DFT results

Crystal & Space group & System & Functional & Formation enthalpy [eV] \\
\hline
PtSnS2Se2 & Pm & neutral antisite platinum on the selenium sublattice (PtSe) (next to 2 Pt and 1 Sn), 24-atom cell, from the pure elements & rev-vdW-DF2 & 1.22 \\